Computed values

bare α-quartz SiO2(0001) closed by siloxane bridges, etch step (*O)3SiF + H2O(g) → (*O)2SiF(OH) + *OH (H2O breaking the Si-O back bond; once the site has reacted with 1 HF), in-plane cell area of 1.44 nm² | HSE06-D3(BJ)//r²SCAN+rVV10 with a CCSD(T) cluster correction (remark: not checked against measurements) | adsorption energy before reaction (negative if bound) -0.24 eV | reaction energy (from the separated reactants to the product) 0.20 eV
Ti2CN (space group I41/amd), Ir on Ti's site, an ordered alloy | PBEsol on r²SCAN geometries (remark: not checked against measurements) | solution energy (against bulk Ir and bulk Ti) 5.16 eV
α-aluminum oxide, (Ga_Al + v_O) complex, total magnetization (μB): 1 for q = -1, 0 for q = -2 | hybrid DFT (HSE06) | transition level above valence band (-1/-2) 7.30 eV | transition level below conduction band (-1/-2) 0.82 eV
oxygen interstitial in the subsurface region of ScSi(010) (Sc-terminated), axes c < a < b, the most weakly bound atom of an adsorbed layer of 10.3 O atoms/nm² (6 per cell), with the others left on the surface, most stable site up to 2.15 Å deep | RPBE on rescaled rev-vdW-DF2 geometries (remark: the same calculation in rev-vdW-DF2 missed its lab check on pure metals; a whole plane shifted sideways, so it may depend on the slab's size; metastable, as a structure with another adatom moved lies lower; reference state: metastable, as a structure with a displaced host atom lies lower) | energy relative to O on the surface 0.70 eV
baddeleyite-type hafnia, (S_O + H_i) complex, most stable configuration of each charge state | hybrid DFT (HSE06) (remark: not checked against measurements) | relaxation volume (charge +3, Fermi level at the valence band top) 9.8 Å³ | relaxation volume (charge +3, Fermi level at the conduction band bottom) 10.0 Å³ | slope of the formation energy with tensile biaxial strain in the (001) plane (charge +3, Fermi level at the valence band top) -196 meV/% | slope of the formation energy with tensile strain under uniaxial stress along [100] (charge +3, Fermi level at the valence band top) -1 meV/%
β-Si3N4 (space group P63/m), Rh on Si's site, charge +1, no free-carrier scattering, 1e20 defects/cm³, averaged over directions | PBEsol (partly with r²SCAN force constants) + T-matrix and Boltzmann transport (remark: the same calculation in r2SCAN missed its lab check on dopants that give free carriers; the defect's scattering is probably a little low; may not be converged in the phonon mesh; this method makes the pure crystal's conductivity far too high; a defect's relative effect may be much too large) | reduction of the lattice thermal conductivity at 300 K 68 %
amorphous InGaZnO4 quenched at 3 K/ps, O atom (neighbours Ga at 1.88 Å (which has 4 O), Zn at 1.93 Å (4 O), Zn at 2.08 Å (4 O), Zn at 2.11 Å (4 O); 2.5 Å from the defect) at an O vacancy (charge +2; the missing O was bonded to 1 In, 1 Ga and 2 Zn; nearest metals Zn at 2.1 Å, In at 2.2 Å, Zn at 2.3 Å, Ga at 2.6 Å and Ga at 3.6 Å), broadened by 1 eV, energy scale aligned to the experimental peak of ZnO | r²SCAN with a full core hole (remark: not checked against measurements; a learned potential made the glass; includes a lasting rearrangement of the glass) | peak cross-section of the O K-edge absorption (1st of 3 peaks) 1.17 Mb | peak cross-section of the O K-edge absorption (2nd of 3 peaks) 1.00 Mb | peak cross-section of the O K-edge absorption (3rd of 3 peaks) 0.62 Mb
PtSSe/PtS2 heterobilayer (PtSSe on top, ordered Se-Pt-S from the bottom) under interlayer sliding from AbC AbC to AbC BcA stacking, registry given bottom first, anions in caps, strained to a shared lattice constant a | DFT (LDA) (remark: not checked against measurements) | lattice constant 3.555 Å | change in the electrostatic potential step (vacuum above minus below) -95.2 mV | switchable 2D polarization (half the magnitude of the change in the vertical dipole per area) 0.421 pC/m | sliding barrier (out of AbC AbC stacking) 73.86 meV per unit cell | sliding barrier per area (out of AbC AbC stacking) 6.747 meV/Å² | sliding barrier (out of AbC BcA stacking) 8.10 meV per unit cell
amorphous phase of In-Ga-Zn-O with 5:1:3 cation stoichiometry, O atom (neighbours Ga at 1.85 Å (which has 4 O), Zn at 2.04 Å (4 O), In at 2.11 Å (5 O), Zn at 2.26 Å (4 O); 3.52 Å from the defect) at an O vacancy (charge +2; the missing O was bonded to 1 In, 1 Ga and 1 Zn; nearest metals Ga at 1.8 Å, Zn at 2.1 Å, In at 2.4 Å, Zn at 3.3 Å and In at 3.4 Å) | DFT (r2SCAN) (remark: not checked against measurements; a learned potential made the glass; without the cell's charged background, about 0.2 eV higher per unit of positive charge; with the core hole its sign may differ) | initial-state O 1s binding-energy shift (relative to its element's mean in the defect-free film) 0.36 eV | initial-state O 1s binding-energy shift (relative to the same atom without the defect) 0.34 eV
single oxygen vacancy co-decorated with H and F near the amorphous SiO2/amorphous InGaZnO4 heterointerface, a-InGaZnO4 side of interface 2, d = 1.2 Å | hybrid DFT (HSE06) (remark: one site in one model; this method missed its lab check) | isotropic In-115 hyperfine coupling of the atom with the most spin (charge state +1) 2344.6 MHz
V single atom on a free-standing 1H-MoSe2 monolayer with a single O-for-Se substitution in the top Se layer, binding site reached from above, in-plane periodic sheet, 81 atoms per cell excluding the adatom | r²SCAN+rVV10 | highest filled level relative to the vacuum (on the atom's side) -4.22 eV | lowest empty level relative to the vacuum (on the atom's side) -3.94 eV
bare (101) surface of anatase TiO2, C atom (bonded to 3 H and In; one of 3 alike) of intact adsorbed InMe3, surface coverage 0.86 nm⁻² | r²SCAN+rVV10 | shortest bond length C-H 1.09 Å | longest bond length C-H 1.10 Å | bond length C-In 2.19 Å | height above the adsorbate-free surface's top heavy atom 1.9 Å
gaseous Pt(OH)F5 | ωB97M-V//ωB97X-D3(BJ) | ground-state spin multiplicity 3
clean, distorted cubic TaN(100) surface, Hf atom (bonded to 4 N, and to N of the surface) of intact adsorbed Hf(NEtMe)4, surface coverage 0.65 nm⁻² | r²SCAN ΔSCF on r²SCAN+rVV10 geometries (remark: not checked against measurements; the thin slab distorts; the surface is metastable, as it has a lower form; the slab is probably too thin, so it may be 0.4 eV off; less sure for a transition metal in a compound) | core-level Hf 4f7/2 binding-energy shift (relative to Hf bonded to 4 N in gaseous Hf(NEtMe)4, after adding the adsorbate-free surface's work function) -0.96 eV | initial-state part of the Hf 4f7/2 shift (relative to Hf bonded to 4 N in gaseous Hf(NEtMe)4, after adding the adsorbate-free surface's work function) 1.65 eV | final-state (screening) part of the Hf 4f7/2 shift (relative to Hf bonded to 4 N in gaseous Hf(NEtMe)4, after adding the adsorbate-free surface's work function) -2.61 eV
MoO2(acac)2 adsorbed on Mo(321) precovered with 5.4 CH3 per nm², 1.67 nm² cell, acac: acetylacetonate | RPBE//rev-vdW-DF2 (remark: the same calculation in rev-vdW-DF2 missed its lab check on clean surfaces; the layer rearranges into a higher form than its reference, and a lower one may exist; an adsorbed state may be short-lived; the search may have missed a lower arrangement of the layer; it binds differently on the clean surface) | change in adsorption energy from the clean surface (positive if weaker) 3.49 eV
interstitial Ir in amorphous GeSe2, in charge state +1, EF = (E_VBM + E_CBM)/2, averaged over the most favourable site per cell | PBEsol on r²SCAN geometries (remark: not checked against measurements; a learned potential made the glass; the guest binds to a flaw of the glass in some cells) | solution energy (against bulk Ir) -0.50 eV | solution energy (against a free Ir atom) -8.88 eV
manganese at the symmetric [1-10] tilt boundary Σ3 (112) of fcc rhodium, Rh-site substitution, solute areal density 2.83 nm⁻² | LDA + Landauer transport (remark: the same calculation in r2SCAN missed its lab check on pure metals' clean boundaries; the solute hardly binds there; the solute's site lies off the boundary plane; what a magnetic solute adds depends strongly on the functional; may not be converged) | specific resistance added to the clean boundary's 0.071 fΩ m² | specific resistance 0.455 fΩ m² | mean electron reflection probability 51.2 % | Landauer conductance per area 1.125 ×10¹⁵ S/m²
tetragonal P42/nmc HfO2 with Al and W substituting 6.25% and 3.12% of the cations, respectively, stress-free, Hf29Al2WO64 SQS supercell, one configuration | DFT (r2SCAN) (remark: not checked against measurements; the tetragonal cell is distorted, and is tetragonal only on average) | shortest edge of the pseudocubic cell 5.043 Å | middle edge of the pseudocubic cell 5.073 Å | longest edge of the pseudocubic cell 5.238 Å
gallium(III) nitride, (As_N + Fe_Ga) complex, charge +2, spin 5/2, about Cs symmetry, nucleus: Ga with 4 N at 1.91 to 1.98 Å, 2.78 Å from the atom with the most spin | hybrid DFT (HSE06) (remark: a state with opposed spins is lower; not HSE06's ground state; the isotropic part lacks core polarization) | principal ⁶⁹Ga hyperfine value (smallest in size) 3.41 MHz | principal ⁶⁹Ga hyperfine value (middle in size) 3.86 MHz | principal ⁶⁹Ga hyperfine value (largest in size) 5.42 MHz
ScN (space group Fm-3m), cleavage on the (110) plane, cut between atomic planes 1.59 Å apart, with Sc and N outermost on both sides | DFT (r2SCAN) | rigid separation energy (at a rigid opening of 1.4 Å) 4.570 J/m² | rigid separation energy (at a rigid opening of 1.9 Å) 5.535 J/m² | rigid separation energy (at a rigid opening of 2.6 Å) 6.213 J/m² | rigid separation energy (at a rigid opening of 3.6 Å) 6.553 J/m² | rigid separation energy (rigidly separated, far apart) 6.676 J/m²
bilayer of GaSe-type GaInS2 (S-Ga-In-S from the bottom) on HfSe2 in AbC AccA stacking, registry given bottom first, anions in caps, strained to a shared lattice constant a | rev-vdW-DF2 (remark: not checked against measurements) | valence band maximum relative to the vacuum above -6.000 eV | conduction band minimum relative to the vacuum above -5.513 eV
TaF5* → TaF4* + F* on Al3Ta(110), Al-terminated, 7.2 CH3 nm⁻² precoverage, A = 1.4 nm² | harmonic transition-state theory on RPBE//rev-vdW-DF2 (remark: the layer has a lower arrangement that the search missed; the saddle has no imaginary mode on a rigid slab; the layer rearranges into a lower form than its reference; any barrier to entering the layer is left out; may be too fast, as any rise to the separated fragments isn't counted) | log10 of the reaction probability per collision from the gas (300 °C, if the layer doesn't block it) -23.5
aluminum nitride, Cr_Al, defect charge -1, spin magnetic moment 4 μB | r²SCAN + T-matrix (remark: not checked against measurements; the defect's scattering is probably a little low; a charged defect's resonance can depend on the cell's size; leaves out scattering by the defect's spin or reorientation) | lowest resonant phonon-scattering frequency (sharp or broad, from the scattering phase shifts) 3.4 THz
amorphous In-Ga-Zn oxide (In:Ga:Zn = 3:2:1), Ga atom (bonded to 4 O; 3.38 Å from the defect) at an O vacancy holding one H (charge +1; as H on metal; the missing O was bonded to 2 In and 1 Ga; nearest metals In at 1.9 Å, In at 2.1 Å, Ga at 2.7 Å, Ga at 3.1 Å and Ga at 3.4 Å) | LAK on r²SCAN geometries (remark: such values missed their lab check; a learned potential made the glass; the sign means little, as η is near 1) | quadrupole coupling C_Q of ⁷¹Ga 19.6 MHz